First-principles data

crystal; space group; theory; result
C1 Y3; R-3m; r2SCAN; cell volume per atom 26 A^3/atom
Cu1 Eu2 Pt3 Si4; P-4m2; r2SCAN; "Cu 3d PDOS per atom integrated over occupied states 9.7; copper 3d band centre (filled states only, Fermi level at zero) -3.38 eV; Si 3p PDOS per atom integrated over occupied states 2.8; silicon 3p band centre (filled states only, Fermi level at zero) -3.75 eV"